Calculated properties

We ran r2SCAN+U on FeSbO₃ (Pnma, no. 62) and found that its largest altermagnetic splitting is 0.32 eV, its mean altermagnetic splitting is 0.043 eV and its lead of the best altermagnetic order over the best other is 18.3 meV per magnetic atom.